First-principles data

At the DFT-PBE level, the Al$_4$C$_2$Si (11$\bar{2}$0) surface (R$\bar{3}$m) (7.1 Å thick film) shows an E$_{vac}$ − E$_{VBM}$ of 4.14 eV. According to DFT-PBE, the ordered In$_{0.25}$Ga$_{0.25}$Al$_{0.5}$N (100) surface (I$\bar{4}$) (4.6 Å thick film) has an E$_{vac}$ − E$_{VBM}$ of 4.64 eV. At the DFT-r2SCAN level, the (110) surface of SiCO4 (C2221) (4.5 Å film) shows an E$_{vac}$ − E$_{VBM}$ of 9.01 eV. At the DFT-PBEsol level, the chalcopyrite AgInSe$_2$ (110) surface (I$\bar{4}$2d) (12.9 Å thick film) shows an E$_{vac}$ − E$_{VBM}$ of 5.54 eV.